stannite Cu2ZnGeS4 (I-42m) | an optimally tuned hybrid (PBE-based, with a spin-orbit correction) | calculated lowest direct band gap minus fundamental band gap from the optimally tuned hybrid 0.00 eV
molybdenum dinitride (P-6m2, No. 187) | an optimally tuned hybrid (PBE-based, with a spin-orbit correction) | calculated lowest direct band gap minus fundamental band gap from the optimally tuned hybrid 0.43 eV